First-principles data

SrTeF6 (space group Fm-3m) by WC → enthalpy of formation -2.75 eV atom⁻¹
A15 IrNb3 by PET-OMAD-S (machine-learned potential) → longitudinal sound velocity vl (polycrystalline) 5.227 km/s, aggregate shear-wave velocity VS 2.700 km/s, θD from the mean sound velocity 352.0 K [experiment: Debye temperature 409 K (A15)]